| Compound | Symmetry | Method | Result |
|---|---|---|---|
| YTc2 | P63/mmc | r²SCAN | hyperbolic window width 0.00 eV; absorptive part ε$_{2}$ of the interband dielectric function averaged from 800 to 2500 nm 66 |
| La2AgZn3Ge4 | P-4m2 | r²SCAN | E$_{f}$ -0.52 eV per atom |